Calculated properties

## OH-terminated amorphous Al₂O₃ (7.2 OH nm⁻²), surface Al atom (bonded to 5 O, and to N of the adsorbate; 1.9 Å below the adsorbate-free surface's top heavy atom) beside intact adsorbed 1,2,4-triazole, surface concentration Γ = 0.90 nm⁻²
HSE06 ΔSCF on r2SCAN+rVV10 geometries results
remark: one small patch, and a learned potential made the glass; the surface is metastable, as it has a lower form
core-level Al 2p3/2 binding-energy shift (relative to the substrate's own line): 0.51 eV